Task: estimate the r2SCAN result for Rh4Zn3Ga [I4/mmm].
Answer: plasma frequency 6.65 eV, rms Fermi velocity 7.85 ×10⁵ m/s, resistivity times mean free path 9.11 ×10⁻¹⁶ Ω m², lowest plasma frequency 6.49 eV, highest plasma frequency 6.72 eV and resistivity times mean free path along best axis 8.83 ×10⁻¹⁶ Ω m²